Lu5Sn3O [Fmmm], neutral Lu vacancy (site 1 of 3), 36-atom cell by r²SCAN => mean outward shift of the defect site's first shell of neighbours -0.044 Å, largest shift of a host atom 0.132 Å
Cu3Al4(11-20) surface [R3m], 5.5 Å thin film by HSE (remark: doubtful: it includes the strain energy of another functional's geometry) => surface energy 1.07 J/m2